Computed values

| Crystal | Symmetry | System | Functional | Atomic volume [Å³/atom] |
|---|---|---|---|---|
| La2YFe3Si6 | C2/m, monoclinic | - | r²SCAN+rVV10 | 17.4 |
| WPd2 | Immm, orthorhombic | biaxially strained by +3% in the (001) plane | HSE | 15.3 |